When Ta7N9 in Immm is calculated with DFT (r2SCAN), the heat of formation is -1.2 eV per atom.
We ran DFT (r2SCAN) on the (0 0 1) face of CaLa2S4 in I-42d and found that its γ_surf is 0.8 J m-2.